Compound & Case & Theory & Remark & Transition-state energy relative to the gas-phase reactant [eV] \\
\hline
reaction Ru(PhEt)(chd)* → Ru(cyclo[CH2CHCHCHCHCH])(PhEt)* + H* on Ru(0001) precovered with 3.8 NH per nm² & 1.59 nm² cell, PhEt: ethylbenzene, chd: 1,3-cyclohexadiene & optB88-vdW//rev-vdW-DF2 & the same calculation in rev-vdW-DF2 missed its lab check on clean surfaces' barriers; any barrier to entering the layer is left out & -0.30 \\
dissociation of Mo(C$_{6}$H$_{6}$)$_{2}$* into Mo(C$_{6}$H$_{6}$)* and C$_{6}$H$_{6}$* on the Mo(110) surface precovered with C$_{6}$H$_{6}$ at 1.1 nm⁻² & A = 1.75 nm² & rev-vdW-DF2 & this method missed its lab check on clean surfaces' barriers; the barrier may be too high, as the path starts above the reactants' lowest state; a lower path, on which other bonds change too, may exist; the path may rise further; any barrier to entering the layer is left out; only an estimate, as no saddle converged & -0.21 \\
the reaction HCl* → Cl* + H* on Rh(111) precovered with 7.0 Cl per nm² & 1.01 nm² cell & optB88-vdW//rev-vdW-DF2 & the same calculation in rev-vdW-DF2 missed its lab check on clean surfaces' barriers; any barrier to entering the layer is left out & 0.16 \\
reaction Ir(EtCp)(cod)* → Ir(EtCp)* + cod* on Ir(111) precovered with 7.4 O per nm² & 1.61 nm² cell, cod: 1,5-cyclooctadiene & optB88-vdW//rev-vdW-DF2 & the same calculation in rev-vdW-DF2 missed its lab check on clean surfaces' barriers; DFT didn't follow the whole path & 0.16 \\
formation of CH$_{3}$* and SiH$_{3}$* from SiH$_{3}$CH$_{3}$* on (021)-oriented C49-TiSi$_{2}$ with silicon termination (axis convention a < c < b) & - & RPBE//rev-vdW-DF2 & - & 1.94 \\
SiH$_{3}$Cl(a) → SiH$_{2}$Cl(a) + H(a) on Si-terminated t-MoSi$_{2}$(112) predosed to a coverage of 14.5 F atoms/nm² & A = 1.24 nm² & RPBE//rev-vdW-DF2 & the layer has a lower arrangement that the search missed; the surface itself rearranges; the layer rearranges into a higher form than its reference, and a lower one may exist; may include a further rebuilding of the surface & 2.14 \\